Calculated properties

r²SCAN run on Ti substituting for Co at the coincidence interface of Si-terminated CoSi2(111) with Ti(0001), one solute atom per 0.86 nm², matched at 7:12 surface cells, rotated by 10.9°, Ti strained by -2.2% and -2.2% (remark: this method missed its lab check; an idealized interface, with no sites tried inside the Ti; the partner has distorted; the host has moments that may be an artifact; the interface was relaxed in a higher electronic state; the conductor would break within itself first) finished: solute-induced change in the work of separation per solute atom in the Rice-Wang model, solute on the CoSi2 side after fracture (negative = embrittling) = -0.51 eV, change in work of separation per unit area, solute on the CoSi2 fracture surface = -0.10 J/m2
optB86b-vdW run on bilayer of HfSSe (S-Hf-Se from the bottom) on HfSSe (Se-Hf-S from the bottom) in AcB CaB stacking, sites lettered from the bottom, anions in capitals (remark: not checked against measurements) finished: electrostatic potential difference (vacuum above minus vacuum below) = -24.3 mV, rigid-layer shear mode frequency = 12.2 cm-1, rigid-layer compressional mode frequency = 28.6 cm-1, site-averaged interlayer electrostatic potential difference φ_upper − φ_lower = -18.5 mV